Calculated properties

Task: estimate the transition-state theory on rev-vdW-DF2//r²SCAN+rVV10 result for the reaction O-H* + Ru(acac)3 → O-Ru(acac)2* + Hacac (Ru(acac)3 = tris(acetylacetonato)ruthenium) on amorphous HfO2 surface with an OH density of 6.7 nm⁻² (2.39 nm² slab cell, gas phase at 10 Pa) (remark: this method missed its lab check on sticking probabilities; one patch of a glass that a learned potential made).
Answer: log10(net TOF / s⁻¹) at 150 °C, without competing reactions -6.5, log10(net TOF / s⁻¹) at 250 °C, without competing reactions -6.1, log10(net TOF / s⁻¹) at 350 °C, without competing reactions -5.8 and log10(net TOF / s⁻¹) at 450 °C, without competing reactions -5.5